Computed values

compound & symmetry & system & functional & remark & lattice relaxation energy in charge state +2, starting from the relaxed structure of charge state +1 [eV] & Huang–Rhys S of the final charge state +2 after a vertical transition at the geometry of charge state +1 & effective vibrational quantum ħΩ at charge +2 along the generalized coordinate Q between charge states +2 and +1 [meV] & lattice relaxation energy in charge state +1, starting from the relaxed structure of charge state +2 [eV] & Huang–Rhys S of the final charge state +1 after a vertical transition at the geometry of charge state +2 & effective vibrational quantum ħΩ at charge +1 along the generalized coordinate Q between charge states +2 and +1 [meV] \\
\hline
wurtzite GaN & P63mc & Mn on Ga's site next to S on N's site, net spin 3 μB at charge +2 and 4 μB at charge +1 & HSE06 hybrid DFT & the pair isn't bound at some charges; such values missed their lab check & 0.52 & 12 & 37 & 0.63 & 14 & 40 \\